Simulation summary

| formula | space group | case | theory | remark | result |
|---|---|---|---|---|---|
| isolated slab with 5 metal-atom layers built from bulk ferroelectric Pca21 ZrO₂ in the (111) orientation | - | Ps along c, 1 × (OH⁻ on the + face, H⁺ on the − face) adsorbed per cell of area 46 Å² | r²SCAN+rVV10 | not checked against measurements | average bond length of 2-fold coordinated O at the negative polar surface 2.01 angstrom; Bader charge averaged over O atoms bound to 2 cations on the face with negative polarization charge -1.28 e; average bond length of 3-fold coordinated O at the negative polar surface 2.16 angstrom; Bader charge averaged over O atoms bound to 3 cations on the face with negative polarization charge -1.34 e; average bond length of 4-fold coordinated O at the negative polar surface 2.19 angstrom; Bader charge averaged over O atoms bound to 4 cations on the face with negative polarization charge -1.34 e |
| amorphous In-Ga-Zn oxide (In:Ga:Zn = 1:1:4) | - | O atom (bonded to 4 Zn at 1.94 to 2.05 Å), defect-free, quenched sample 4 | r²SCAN with semicore states | such values missed their lab check; a learned potential made the glass | ¹⁷O quadrupole coupling C_Q (eQV_zz/h) 3.82 MHz |
| bare monoclinic-phase HfO₂ (1̄11) substrate | - | Si atom (in H6NSi2; bonded to 3 H and N; one of 2 alike) of reacted trisilylamine (split into SiH3 (on O) and H6NSi2 (on Hf)), θ = 0.76 nm⁻² | PBEsol ΔSCF on r²SCAN+rVV10 geometries | its lab check passed, but had no case like this; other products may be lower | Si 2p3/2 binding energy (referenced to the vacuum level of the adsorbate-free surface, calibrated to one measured line) 105.93 eV |
| 4H-carborundum | P6₃mc | Va(C) defect, C_k site, net magnetic moment 0 μB when the charge is 0 and 1 μB when it is -1 | HSE | one charge is never the lowest (negative U); such values missed their lab check | emission linewidth at 0 K for hole capture by the -1 charge state 0.40 eV |
| cubic aluminium arsenide | F4̄3m | Sb_As at the (110) APB, laterally displaced from the ideal structure, net charge 0 e (e > 0) | HSE06 on r²SCAN geometries | not checked against measurements; the reference site may not be converged | segregation energy at the site closest to the fault plane (negative = bound) -0.315 eV |
| single Rh adatom at an A step (with a square microfacet) of Ir(111) | - | - | r²SCAN+rVV10 | - | step-foot site energy referenced to the terrace -1.493 eV |
| oxygen interstitial (O_i) in a-InGaZnO₄ quenched at a rate of 270 K/ps | - | at a site where it rests at charge 0 as a peroxide ion, with O bonded to Ga at 1.90 Å, Ga at 2.04 Å, and O bonded to In at 2.31 Å, Zn at 2.31 Å, In at 2.63 Å, Fermi level at the conduction band minimum, against ½O2 | HSE | a learned potential made the glass; not checked against measurements, and a related check on crystals missed; one site in one model | charged-state formation energy (q = 0) 0.90 eV; charged-state formation energy (q = -2) -0.96 eV |
| bare Ru(0001) substrate | - | ordered monolayer of the thiol C11H22S (R-SH → RS* + ½ H2, R = undec-10-enyl), packing density 4.54 molecules/nm², 2 per supercell | optB88-vdW on rev-vdW-DF2 geometries | this kind of calculation missed its lab check; such changes were mostly too negative; noisy by about 0.05 eV | change in work function after coating (Δφ) -1.64 eV |
| gaseous TaCl(OMe)⁻ | - | triplet, anion of: chloro(methoxo)tantalum | ωB97X-D3(BJ) | a ground state's spin is unsure | net atomic charge of tantalum in the Hirshfeld scheme -0.33 e; net atomic charge of chlorine in the Hirshfeld scheme -0.37 e; Hirshfeld (stockholder) charge of coordinated methoxide -0.30 e; Hirshfeld spin population on the Ta atom 2.00; Hirshfeld spin population on the Cl atom 0.01; Hirshfeld spin population on the methoxo ligand -0.01 |
| theta-Al₂O₃ (001) slab model (space group C2/m, 6 cation layers, no substrate) | - | orientation given in the axes of a 11.8 × 2.9 × 5.6 Å cell, both faces clean | LDA on r²SCAN+rVV10 geometries | not checked against measurements | energy of the crystal that it was cut from relative to the bulk α (corundum, R-3c) phase 127.8 meV per cation |
| gas-phase reaction Ti(vinyl)(NMe2)3 → Ti(NMe2)3 + vinyl | - | - | CCSD(T)//PBE0-D3(BJ) | not checked against measurements | bond-breaking enthalpy at 298 K 325.4 kJ/mol |
| Ce-doped monoclinic HfO₂ (P21/c) with 6.25% of cation sites substituted | - | epitaxially strained to the (111) plane of the polar phase at +2% biaxial strain, in its own lowest-energy orientation, single Hf₃₀Ce₂O₆₄ SQS | LDA | not checked against measurements | relative energy with respect to the ferroelectric Pca2_1 film -7.4 meV per formula unit |